Simulation summary

Compound & Space group & System & Method & Remark & Result \\
\hline
CrKSeTe & R3m, No. 160 & - & r2SCAN+rVV10 & doubtful: it includes the strain energy of another functional's geometry & formation energy -0.95 eV per atom \\
SrTaNO2 & I4cm & C substituting for N, 1 in 8 & r2SCAN & - & substitution energy 4.32 eV \\
(100)-oriented Bi$_{2}$HgSn$_{2}$ surface & P$\bar{1}$, No. 2 & slab thickness = 8.8 Å & optB86b-vdW & doubtful & density of states within about 0.2 eV of the Fermi level 0.460 states/eV per atom \\
SnGePbSi5 & Cm & neutral Sn-on-Si antisite (site 3 of 3), 32-atom cell, from the pure elements & PET-MAD-S 1.6 (machine-learned potential) & - & formation energy 0.07 eV \\
(110)-oriented PdMoTi$_{2}$ surface & Fm$\bar{3}$m, No. 225 & slab thickness = 8.8 Å & r2SCAN+SOC & - & work function 4.47 eV \\
CaPdO3 & P6322 & neutral O vacancy, 30-atom cell & r2SCAN & - & calculated widest gap near the Fermi level 0.841 eV; calculated gap between filled and empty levels 0.841 eV \\
Sn$_{2}$Al$_{3}$CoZr$_{3}$ & P31m, No. 157 & neutral cobalt antisite on the tin site (Co$_{\mathrm{Sn}}$), 27-atom supercell & optB88-vdW & - & net spin moment of the cell 0.006 μB; largest spin moment on one atom 0.001 μB \\
(010)-oriented Ni$_{2}$Co$_{2}$Ru$_{3}$ surface & Cm, No. 8 & slab thickness = 3.9 Å & r2SCAN & - & net magnetic moment 1.12 μB per atom \\
Mn2Fe3Ni2 & C2/m & (100) surface, 9.9 Å film & r2SCAN & not the ground state & density of states within about 0.2 eV of the Fermi level 0.874 states/eV per atom; spin polarisation near the Fermi level -39.11 %; largest spin moment on one atom 3.359 μB \\
Sc2TiO5 & Cmcm & (001) surface, 5.0 Å film & HSE06 & - & surface energy 1.47 J/m² \\
CuAg3Sb4S8 & Pm & - & PET-MAD-S 1.6 (machine-learned potential) & - & volume 23.2 Å³ per atom \\
(010)-oriented Mo$_{2}$Si$_{3}$C$_{5}$ surface & Imm2, No. 44 & slab thickness = 22.9 Å & MS1 & - & density of states within about 0.2 eV of the Fermi level 0.449 states/eV per atom \\
NiPd$_{3}$Si$_{2}$Ge$_{2}$ & Pm, No. 6 & - & PET-OMat-S (machine-learned potential) & - & shear modulus (Hill average) 48.94 GPa; Young's modulus (Hill average) 131.0 GPa; highest zone-centre vibration of the computed cell 332.7 cm⁻¹; energy of mixing from Pd3NiGe4 and Pd3NiSi4 in the Pm structure 14.21 meV/atom; Poisson's ratio (Hill average) 0.339; longitudinal speed of sound in a polycrystal 5.021 km/s \\
Al$_{3}$Ga$_{2}$InP$_{6}$ & P1, No. 1 & boron at the gallium position (B$_{\mathrm{Ga}}$), 1 out of 6 & PBEsol & - & substitution energy 1.04 eV \\
CuSn2GaO4 & C2/m & (100) surface, 16.9 Å film & HSE06 & - & mean distance to the nearest neighbour 1.950 Å; distance between the film's outermost nuclei 16.49 Å; shortest distance between two atoms 1.860 Å \\
(010)-oriented gadolinium monosilicide surface & Pnma, No. 62 & slab thickness = 5.8 Å & PBEsol+U & doubtful: it includes the strain energy of another functional's geometry & surface energy 1.31 J/m² \\
La3IrPt & C2/m & - & r2SCAN+SOC & - & density of states within about 0.2 eV of the Fermi level 0.704 states/eV per atom \\
(10$\bar{1}$0)-oriented Rh$_{5}$Cr surface & P$\bar{6}$2m, No. 189 & slab thickness = 8.0 Å & optB88-vdW & - & work function 4.47 eV \\
(100)-oriented Ag$_{2}$CaGeSi surface & I4mm, No. 107 & slab thickness = 8.5 Å & LDA & doubtful & density of states within about 0.2 eV of the Fermi level 0.406 states/eV per atom \\
GaFe$_{8}$Hf$_{3}$ & Cm, No. 8 & neutral iron antisite on the hafnium site (Fe$_{\mathrm{Hf}}$) (next to 12 Fe, 3 Ga and 1 Hf), pure-element reservoirs, 36-atom supercell & vdW-DF2 & doubtful: it includes the strain energy of another functional's geometry & formation energy 1.13 eV \\
Lu2TiO5 & Cmcm & (001) surface, 5.1 Å film & r2SCAN & - & ionization potential 4.45 eV \\
Al$_{4}$Co$_{2}$Rh & R$\bar{3}$m, No. 166 & - & r2SCAN+rVV10 & - & density of states within about 0.4 eV of the Fermi level 0.560 states/eV per atom \\
ZnHg$_{2}$Cd$_{3}$Se$_{6}$ & Pm, No. 6 & antimony at the selenium position (Sb$_{\mathrm{Se}}$) (site 5 of 6), 1 out of 12 & PBEsol+D3 & doubtful: the moment doesn't fit the electron count, so bands are partly filled on this k-mesh & net spin moment of the cell 0.579 μB; largest spin moment on one atom 0.223 μB \\
Hg$_{2}$Cd$_{4}$SeTe$_{5}$ & P3m1, No. 156 & neutral tellurium-site vacancy (V$_{\mathrm{Te}}$) (site 1 of 5), pure-element reservoirs, 36-atom supercell & optB88-vdW & doubtful: it includes the strain energy of another functional's geometry & formation energy 0.85 eV \\